Crystal; Space group; Case; Method; Remark; Result
surface step AlH2* + CuCl* → AlH2Cl* + Cu* on the Al/Cu-terminated (101) surface of θ-CuAl2; -; -; optB88-vdW//rev-vdW-DF2; this method puts whole depositions too far uphill; energy change of the surface reaction, each species adsorbed on its own -0.28 eV
cubic indium phosphide (InP); No. 216; Mn solute atom at an In lattice site, coherent TB on (111),, rotation-type twin, net charge -1, vs. the equivalent bulk site on whichever side of the polar fault is lower in energy; HSE06 on r2SCAN geometries (VASP); "not checked against measurements; a relaxation didn't converge; uncertain by about 0.005 eV from the potential step across the fault"; "site energy E_site in hexagonal (ABA) stacking at a distance of 1.3 Å from the central plane of the fault in the anion-face direction 0.003 eV; relative energy of the site with local cubic stacking 2.1 Å from the fault midplane on the cation-face side 0.019 eV; relative energy of the site in a cubic-stacked layer 4.7 Å from the fault centre towards the anion-terminated face 0.000 eV"
MoO2Cl2 on N(CH3)2-covered, Si-terminated Mo3Si(110) (N(CH3)2 coverage 3.7 nm⁻²); -; 1.35 nm² surface supercell; RPBE//rev-vdW-DF2; "the same calculation in rev-vdW-DF2 missed its lab check on clean surfaces; the layer rearranges into a higher form than its reference, and a lower one may exist; it may split as it lands; the search may have missed a lower arrangement of the layer"; change in adsorption energy relative to the clean surface (positive = weaker binding) 1.50 eV
H interstitial in an amorphous In-Mg mixed oxide (In:Mg = 5:1 by moles of metal); -; structure 4, 145 atoms per cell, EF = EC, μ = ½E(H2); HSE06; "a learned potential made the glass; the activation energy is too high, to judge by measurements on In-Ga-Zn oxides"; ΔEf(min) + ΔEm(long-range) for charge state +1 -0.07 eV
reaction Ru(acac)3* → Ru(CH3C(O)CHC(CH2)O)(acac)2* + H* on Ru(0001) precovered with 5.0 CH3 per nm²; -; 1.59 nm² cell, acac: acetylacetonate; harmonic transition-state theory on r2SCAN+rVV10//rev-vdW-DF2; "the same calculation in rev-vdW-DF2 missed its lab check on clean surfaces' barriers; any barrier to entering the layer is left out; may be too fast, as any rise to the separated fragments isn't counted"; log10 of the probability of reaction per impinging gas molecule at 300 °C, provided the layer does not block it 0.0
interstitial H near the interface of SiO2 on Si(110); -; 1.3 Å into the amorphous SiO2 from interface 1, bonded to 2 Si at charge +1, bonded to 1 Si at charge -1, Fermi level at the VBM of Si, against H2 molecules; r2SCAN; "one site in one model; its depth differs with its charge; not checked against measurements"; ΔHf (q = +1) 0.64 eV
scission of the Si-N bond of Si(NH2)(OH)2-NHSiH3 (a Si3N4 model cluster) by H2PO4⁻ in aqueous solution; -; with 3 extra explicit water molecules and 1 M etchant, via an associative route other than the lowest route identified; ωB97M-V/C-PCM//B3LYP-D4; "this method missed its lab check; ωB97M-V's Si-N barriers are far below those from measured etch rates"; Gibbs energy of activation at 25 °C taken as the largest increase from the reactants or any preceding minimum 46.2 kJ/mol
LaF3(0001) surface; -; ligand transfer F* + CCl4 → Cl* + CFCl3, which hands Cl to a top La atom (originally bonded to 9 F), surface unit cell of 1.33 nm²; HSE06-D3(BJ)//r2SCAN+rVV10; not checked against measurements; E_ads before reaction (negative = bound) -0.61 eV
titanium nitride (TiN); No. 225; ordered alloy with Ir substituting for 1 of 8 Ti atoms, neutral Ti7IrN8 cell of symmetry Fm-3m, in tension along [100], other stresses relaxed; r2SCAN; -; "σ_true (tension, ε = 12.5%) 16.8 GPa; σ_true (tension, ε = 15%) 20.2 GPa; σ_true (tension, ε = 17.5%) 22.8 GPa; σ_true (tension, ε = 20%) 24.3 GPa; σ_true (tension, ε = 22.5%) 24.8 GPa; σ_true (tension, ε = 25%) 24.7 GPa"
clean (100) surface of germanium with p(2×2) ordering of buckled dimers; -; Ta atom (bonded to 5 Cl, and to Ge of the surface) of intact adsorbed TaCl5, at a coverage of 0.78/nm²; r2SCAN ΔSCF on r2SCAN+rVV10 geometries; "not checked against measurements; less sure for a transition metal in a compound"; initial-state part of BE(Ta 4f7/2) − BE(4f7/2 of Ta bonded to 5 Cl in TaCl5 gas) -0.60 eV
antiparallel bilayer of Bi2Se3 in AbCaB CbAcB stacking; -; stacking written from the bottom layer up, anion sites capitalized; LDA; not checked against measurements; "valence band edge Ev relative to the vacuum above the top surface -5.705 eV; conduction band edge Ec relative to the vacuum level on the upper side -5.280 eV"
EtOH adsorbed on α-cristobalite SiO2(101) with 4.9 OCH3 per nm²; -; coverage 0.61 × 10¹⁴ cm⁻², molecular state; r2SCAN+rVV10; distant slab atoms move, so it may depend on the cell's size; nearest nonbonded approach of adsorbate H to surface O 2.33 Å
gas-phase protolysis ScCp3 + N2H4 → Sc(NH2NH)Cp2 + CpH; -; -; ωB97M-V//ωB97X-D3(BJ); this method missed its lab check on activation energies; 298 K enthalpy of the transition structure for elementary step 2 of 2 on the singlet PES relative to infinitely separated reactants 4.8 kJ/mol
substitutional Nb at the Si site 5.4 Å below the Sc-terminated ScSi(010) surface; -; cell axes ordered c < a < b; rev-vdW-DF2; this method missed its lab check on pure metals; E_sub (Nb replacing Si, solid Nb and Si as references) 3.64 eV
4H-SiC; P63mc; Cl on C's site next to Ga on Si's site, 4H polytype, charge +1, spin 1/2, on the hexagonal site of C and the hexagonal site of Si, about Cs symmetry, nucleus: Si with 3 C at 1.83 Å, 1 Cl at 2.47 Å and 3 Si at 2.62 to 2.63 Å, with the most spin; PBEsol on HSE06 geometries; the isotropic part lacks core polarization; "²⁹Si isotropic hyperfine coupling constant -84.0 MHz; anisotropic HF interaction constant b for ²⁹Si (defined by A∥ = a + 2b) -37.1 MHz"
Cl_O in a-InGaZnO4 (cooling rate 270 K/ps); -; O site originally coordinated by two Zn at 1.87 and 1.98 Å and two In at 2.08 and 2.22 Å; HSE06; "a learned potential made the glass; not checked against measurements; one site in one model; one of its charges may have a lower form; includes a lasting rearrangement of the glass"; (-1/+1) level's depth below the conduction band minimum -0.67 eV